{"formula": "tetragonal ordered Zr₀.₇₅Hf₀.₂₅S₂", "sg": "P-4m2", "xc": "PBEsol", "remark": "doubtful", "mean electron mass [electron masses]": 0.24}
{"formula": "orthorhombic GaB₇N₈", "sg": "Imm2", "xc": "LDA", "mean electron mass [electron masses]": 0.57}
{"formula": "orthorhombic Ge₂ZrTiO₆", "sg": "Pmm2", "xc": "r2SCAN", "mean electron mass [electron masses]": 0.44}
{"formula": "gallium phosphide", "case": "+3% shear strain between [110] and [001]", "xc": "PBE+D3(BJ)", "remark": "doubtful", "mean electron mass [electron masses]": 0.19, "measured": "unstrained GaP (zincblende, F-43m): electron mass 0.35 m_e (X minimum)"}
{"formula": "tetragonal BaAl₂HfO₆", "sg": "P4/mmm", "xc": "PBE", "mean electron mass [electron masses]": 0.54}
{"formula": "monoclinic Sn₂Pb₂SeTe₃", "sg": "Pm", "xc": "LDA", "mean electron mass [electron masses]": 0.18}
{"formula": "matlockite-type BaFI", "xc": "PBE+D3(BJ)", "mean electron mass [electron masses]": 0.44}
{"formula": "orthorhombic ordered Ga₀.₈In₀.₂N", "sg": "Immm", "xc": "PBEsol", "mean electron mass [electron masses]": 0.26}
{"formula": "monoclinic ScIn₃Al₂N₆", "sg": "Cm", "xc": "PBEsol", "mean electron mass [electron masses]": 0.18}
{"formula": "orthorhombic Hf₂SnSiO₈", "sg": "Cmm2", "case": "+1.5% biaxial strain in the (010) plane", "xc": "mBJ", "mean electron mass [electron masses]": 0.56}
{"formula": "tetragonal Ag₄FCl₃", "sg": "P4/mmm", "case": "-1% biaxial strain in the (110) plane", "xc": "PBE+D3(BJ)", "mean electron mass [electron masses]": 0.29}
{"formula": "PbSr3F8", "sg": "C2/m", "xc": "PW91", "mean electron mass [electron masses]": 0.81}
{"formula": "monoclinic ordered Hf₀.₇₅Ti₀.₂₅S₂", "sg": "P2/m", "case": "-0.75% biaxial strain in the (001) plane", "xc": "PBE+D3(BJ)", "remark": "doubtful", "mean electron mass [electron masses]": 0.59}
{"formula": "orthorhombic LiSiNO", "sg": "Pca2₁", "xc": "r2SCAN+D3(BJ)-ATM", "mean electron mass [electron masses]": 0.50}
{"formula": "monoclinic Ga₄B₃P₇", "sg": "Cm", "case": "+3% uniaxial strain along [001]", "xc": "PBEsol", "mean electron mass [electron masses]": 0.32}
{"formula": "trigonal W₂Mo₂S₇Se", "sg": "P3m1", "case": "-0.5% biaxial strain in the (0001) plane", "xc": "GFN1-xTB (tight binding)", "mean electron mass [electron masses]": 0.92}
{"formula": "orthorhombic Cd₃ZnS₃Se", "sg": "Imm2", "xc": "PBEsol", "mean electron mass [electron masses]": 0.11}
{"formula": "α-BaSnP₂O₈", "case": "-4.5% uniaxial strain along [010]", "xc": "PBE", "mean electron mass [electron masses]": 0.69}
{"formula": "orthorhombic ordered In₀.₇₅Ga₀.₂₅P", "sg": "Pmm2", "case": "-1.5% biaxial strain in the (001) plane", "xc": "r2SCAN", "mean electron mass [electron masses]": 0.10}
{"formula": "monoclinic InGaScAlO₆", "sg": "Cm", "case": "+1.2% biaxial strain in the (001) plane", "xc": "PBE", "mean electron mass [electron masses]": 0.34}
{"formula": "rhombohedral Li₂Sr₆SbAsO₁₂", "sg": "R-3", "xc": "r2SCAN+SOC", "mean electron mass [electron masses]": 0.45}
{"formula": "In2SeS", "sg": "P-6m2", "case": "+1% biaxial strain in the (0001) plane", "xc": "vdW-DF-C09", "remark": "doubtful: the gap is so narrow that the bands may be inverted", "mean electron mass [electron masses]": 0.06}
{"formula": "ScAlNb2O8", "sg": "C222", "case": "+1.2% biaxial strain in the (010) plane", "xc": "optB88-vdW", "remark": "doubtful", "mean electron mass [electron masses]": 0.48}
{"formula": "trigonal BiGe₂SbTe₅", "sg": "P3m1", "xc": "LDA", "remark": "doubtful: the gap is so narrow that the bands may be inverted", "mean electron mass [electron masses]": 0.05}
{"formula": "monoclinic LuInGaAlO₆", "sg": "Cm", "case": "+2.4% uniaxial strain along [010], other dimensions held", "xc": "PBE", "mean electron mass [electron masses]": 0.29}
{"formula": "trigonal ordered Sn₀.₅Si₀.₅C", "sg": "P3m1", "xc": "WC", "mean electron mass [electron masses]": 0.33}
{"formula": "monoclinic ordered Hf₀.₅Zr₀.₅O₂", "sg": "Pc", "case": "-4.5% biaxial strain in the (001) plane", "xc": "PBEsol", "mean electron mass [electron masses]": 1.02}
{"formula": "orthorhombic ZnPdO₂", "sg": "Pmna", "case": "-2% biaxial strain in the (010) plane", "xc": "PBE", "mean electron mass [electron masses]": 0.53}
{"formula": "tetragonal Ba₂ZrSnO₆", "sg": "P4/mmm", "xc": "PBEsol", "mean electron mass [electron masses]": 0.31}
{"formula": "rhombohedral KLiBi₂O₆", "sg": "R32", "xc": "PBEsol", "remark": "doubtful: the gap is so narrow that the bands may be inverted", "mean electron mass [electron masses]": 1.04}
{"formula": "tetragonal Cs₄TiSnCl₁₂", "sg": "P4/mmm", "case": "at 1 GPa", "xc": "LDA", "mean electron mass [electron masses]": 2.30}
{"formula": "tetragonal Pb₂HfTiO₆", "sg": "P4mm", "xc": "PBEsol+U", "mean electron mass [electron masses]": 0.32}